Calculated properties

- SiP(0001) slab [No. 166], P-terminated, with Si beneath: r2SCAN+rVV10 outward shift δz of outer P atoms with respect to mid-slab 0.00 Å
- Al2FeMn(112) slab [No. 139], Al2FeMn-terminated, with Al2FeMn beneath: r2SCAN γ_surf 1.6 J/m²
- GaN, Sc(Ga)-Al(Ga) associate: HSE06 net spin magnetic moment ms at defect charge 0 0 μ_B
- TaIr3Ba4O12(10-14) slab [No. 166], terminated by half a plane of Ba2O2, with Ir beneath: r2SCAN outward shift δz of outer Ba atoms with respect to mid-slab -0.12 Å, outward shift δz of outer O atoms with respect to mid-slab 0.09 Å
- full-Heusler MnNi2Sb(100) slab, terminated by 2 Ni, with MnSb beneath and, on the other side, MnSb-terminated, with 2 Ni beneath: r2SCAN surface energy γ̄ (mean of top and bottom surfaces) 1.41 J/m², azimuthally averaged mean surface stress (tensile > 0) 1.7 N/m
- gamma-Ca3P2O8, Cl(O), 18h site at (0.16, 0.84, 0.57), under the most favorable growth conditions for the defect: r2SCAN with HSE06 band edges defect formation energy at the valence band maximum (q = +1) 0.18 eV, defect formation energy at the valence band maximum (q = 0) 5.64 eV, defect formation energy at the valence band maximum (q = -1) 9.88 eV
- alpha-Zr [P63/mmc], dilute Al solute: r2SCAN (remark: it replaces Zr) solution energy referenced to the solute's elemental chemical potential -0.90 eV, E_sol at the solubility limit 0.34 eV, solute-induced volume change -9.3 Å³ per solute atom, strongest solute–vacancy binding energy among neighboring sites -0.05 eV
- Ga2InSb3(010) slab [No. 9], InGaSb-terminated, with Sb beneath: r2SCAN+rVV10 γ_surf 0.6 J/m²